Computed values

| compound | space group | case | functional | remark | result |
|---|---|---|---|---|---|
| CaTi2WO8 | C2/m | (110) surface, 14.1 Å film | GGA-PBEsol | - | surface energy 0.94 J/m² |
| cubic YRhPdIn(110) | F-43m | 4.7 Å thick film | HSE06 hybrid DFT | - | calculated band gap 0.00 eV |
| tetragonal Al3AsSb2 | I-4m2 | neutral antimony-on-aluminum antisite defect (next to 2 As and 2 Sb), pure-element reservoirs, 54-atom supercell | r2SCAN+D3(BJ) | - | defect formation energy 2.10 eV |
| rhombohedral Sn2Ge3SiN8 | R3m | neutral tin monovacancy (6-fold site), calculated in a cell of 28 atoms | r2SCAN meta-GGA | - | calculated widest gap near the Fermi level 0.497 eV; calculated gap between filled and empty levels 0.000 eV |
| trigonal TlCdAsBr6 | P312 | neutral bromine interstitial, calculated in a cell of 27 atoms | HSE06 hybrid DFT | - | calculated widest gap near the Fermi level 2.869 eV; calculated gap between filled and empty levels 0.000 eV |
| orthorhombic YLuS3(110) | Cmcm | 14.3 Å thick film | mBEEF | - | ionization potential 5.77 eV |
| φ-AgIn2 | - | beryllium dopant on an indium site, sublattice concentration 1/16 | MS-PBEl | - | density of states within about 0.4 eV of the Fermi level 0.361 states/eV per atom |
| HgZnTe2 | P1 | neutral Zn interstitial, 24-atom cell | r2SCAN meta-GGA | - | largest shift of a host atom 3.416 Å |
| CsLiTeCl6 | P312 | - | HSE06 hybrid DFT | - | calculated widest gap near the Fermi level 3.907 eV; calculated gap between filled and empty levels 3.907 eV |
| tetragonal Np2Pt2In | P4/mbm | hafnium dopant on a neptunium site, sublattice concentration 1/12 | PBEsol+SOC | not the ground state | density of states within about 0.4 eV of the Fermi level 2.188 states/eV per atom; net spin moment of the cell 33.69 μB; largest spin moment on one atom 3.027 μB; largest orbital moment on one atom, in size 3.130 μB |
| monoclinic ZrTaTiWC4 | Cm | - | r2SCAN meta-GGA | - | volume 11.1 Å³ per atom |
| rhombohedral Cd3HgS2Se2 | R3m | - | r2SCAN meta-GGA | - | calculated widest gap near the Fermi level 0.608 eV; calculated gap between filled and empty levels 0.608 eV |
| tetragonal BaGe3 | I4/mmm | - | vdW-DF2 | - | density of states within about 0.4 eV of the Fermi level 0.429 states/eV per atom |
| LaPtGe2 | P21/m | neutral Pt vacancy, 32-atom cell, from the pure elements | revTPSS | doubtful: it includes the strain energy of another functional's geometry | defect formation energy 2.35 eV |
| orthorhombic HfTi2C | Cmmm | neutral titanium monovacancy, calculated in a cell of 36 atoms | SG4 | - | density of states within about 0.4 eV of the Fermi level 0.911 states/eV per atom |
| Ga2AlNAs2 | Cm | - | r2SCAN-L | - | density of states within about 0.4 eV of the Fermi level 0.031 states/eV per atom |
| KNaBeGeCl6 | R3 | - | HSE06 hybrid DFT | - | energy of mixing from K2BeGeCl6 and Na2BeGeCl6 in the R3 structure 5.692 meV/atom |
| Rb2LiVCl6 | R-3m | Cs substituting for Rb (site 1 of 2), 1 in 8 | GGA-PBEsol | - | density of states within about 0.4 eV of the Fermi level 0.403 states/eV per atom; spin polarisation near the Fermi level 100 %; net spin moment of the cell 8 μB; largest spin moment on one atom 1.809 μB |
| Li2BaGeO4 | I-42m | - | SevenNet-0 (machine-learned potential) | - | energy of formation -2.22 eV per atom |
| monoclinic Pd2AsSe(001) | P21/c | 11.4 Å thick film | r2SCAN meta-GGA | - | surface energy 0.82 J/m² |
| CrCl3 | - | 2D form | PBEsol+SOC | - | net moment 0.75 μB per atom |
| orthorhombic La4Pt3Au | Pmm2 | neutral lanthanum interstitial, pure-element reservoirs, 32-atom supercell | GGA-PBEsol | doubtful | defect formation energy 2.25 eV |
| trigonal ZrTi2Te6 | P-31m | 2D form, 1-layer slab | HSE06 hybrid DFT | doubtful: it includes the strain energy of another functional's geometry | energy of formation -0.90 eV per atom |
| rhombohedral Si2GeSn | R-3m | antimony dopant on a silicon site (next to 3 Ge and 1 Sn), sublattice concentration 1/16 | MS-B86bl | doubtful: it includes the strain energy of another functional's geometry | substitution energy 0.49 eV |
| monoclinic Au3CuIn(001) | P21/c | 8.3 Å thick film | r2SCAN meta-GGA | - | work function 4.52 eV |
| BaSb2O6 | P-31m | - | r2SCAN meta-GGA | - | bulk modulus 97 GPa |
| tetragonal Sr2Pd3AuGa4 | P-4m2 | lithium dopant on a gallium site (site 1 of 3), sublattice concentration 1/16 | r2SCAN+SOC | - | density of states within about 0.4 eV of the Fermi level 0.469 states/eV per atom |
| triclinic Al6PAsSb4 | P1 | neutral antimony-on-arsenic antisite defect, calculated in a cell of 48 atoms | DFT-LDA | - | calculated widest gap near the Fermi level 0.778 eV; calculated gap between filled and empty levels 0.778 eV |
| monoclinic Y3Co7Ni2 | C2/m | - | r2SCAN meta-GGA | - | density of states within about 0.4 eV of the Fermi level 0.953 states/eV per atom; spin polarisation near the Fermi level -58.51 %; largest spin moment on one atom 1.690 μB |
| tetragonal Ta2Ru(001) | I4/mmm | 19.3 Å thick film | WC | - | density of states within about 0.2 eV of the Fermi level 1.107 states/eV per atom |
| trigonal Ba6Pt2Au | P-31m | strontium dopant on a barium site, sublattice concentration 1/18 | vdW-DF-cx | - | density of states within about 0.4 eV of the Fermi level 0.544 states/eV per atom |
| cubic UNi4In | F-43m | - | HSEsol | doubtful | spin polarisation near the Fermi level 15.05 %; largest spin moment on one atom 1.835 μB |